Calculated properties

Formula & Symmetry & Functional & C_abs/V of a small sphere in water (400–700 nm) [μm²/μm³] & C_abs/V of a small sphere in water (700–1350 nm) [μm²/μm³] \\
\hline
orthorhombic CuNiY2 & Amm2, no. 38 & DFT-r2SCAN & 22 & 5.8 \\
YPtP & P63/mmc & DFT-r2SCAN & 17 & 7.6 \\
rhombohedral In2IrLa6Rh & R-3, no. 148 & DFT-r2SCAN & 20 & 5.4 \\
tetragonal InMg2Ni & P4/mmm, no. 123 & DFT-r2SCAN & 12 & 3.0 \\
tetragonal BaCuGe2Mg & I-4m2, no. 119 & DFT-r2SCAN & 15 & 8.1 \\
AgGaAl & I4mm & DFT-r2SCAN & 5.6 & 1.7 \\
La3Pd2Al9 & Immm & DFT-r2SCAN & 14 & 3.9 \\
orthorhombic NiSr & Cmcm, no. 63 & DFT-r2SCAN & 18 & 7.7 \\
trigonal As2YbZn2 & P-3m1, no. 164 & DFT-r2SCAN & 4.9 & 3.7 \\
LaAgGa2 & Pnma & DFT-r2SCAN & 11 & 3.1 \\
CaYRu4 & F-43m & DFT-r2SCAN & 13 & 2.6 \\
α-AsRh2 & - & DFT-r2SCAN & 18 & 7.9 \\
orthorhombic NPZr3 & Cmcm, no. 63 & DFT-r2SCAN & 18 & 4.6 \\
orthorhombic PSiY2 & Cmcm, no. 63 & DFT-r2SCAN & 12 & 6.1 \\
Mg3Pd2Zn4 & C2/m & DFT-r2SCAN & 18 & 2.9 \\
C15 Ni2Pr & - & DFT-r2SCAN & 11 & 3.9 \\
orthorhombic B2TaTi & Amm2, no. 38 & DFT-r2SCAN & 13 & 5.4 \\
hexagonal CaGe2Mn3 & P63/mmc, no. 194 & DFT-r2SCAN & 16 & 8.2 \\
tetragonal GeInK & P4/nmm, no. 129 & DFT-r2SCAN & 13 & 3.2 \\
monoclinic GaNi6Sc2 & C2/m, no. 12 & DFT-r2SCAN & 16 & 4.2 \\
tetragonal CNZr2 & P4/mmm, no. 123 & DFT-r2SCAN & 24 & 10 \\
tetragonal Hf2PdPt9 & P4/mmm, no. 123 & DFT-r2SCAN & 12 & 4.2 \\
tetragonal Mn4Ta5W & P4/mmm, no. 123 & DFT-r2SCAN & 8.0 & 3.4 \\
tetragonal FePt2Zr & P4/mmm, no. 123 & DFT-r2SCAN & 9.4 & 3.4 \\
tetragonal C2Sn3Y7 & I4/mmm, no. 139 & DFT-r2SCAN & 15 & 4.9 \\
orthorhombic Ni3Sc3Zn & Cmcm, no. 63 & DFT-r2SCAN & 17 & 5.5 \\
tetragonal BaIr2Mg2 & I4/mmm, no. 139 & DFT-r2SCAN & 12 & 3.3 \\
tetragonal CuGa2Rh4Y & P4/mmm, no. 123 & DFT-r2SCAN & 13 & 5.0 \\
orthorhombic BaGa3Mg2 & Cmcm, no. 63 & DFT-r2SCAN & 14 & 4.2 \\
orthorhombic Cu6GeIn & Pmm2, no. 25 & DFT-r2SCAN & 20 & 2.9 \\
orthorhombic NbSi & Pnma, no. 62 & DFT-r2SCAN & 15 & 5.1 \\
monoclinic BaI4La & C2/c, no. 15 & r²SCAN+rVV10 & 4.3 & 5.2 \\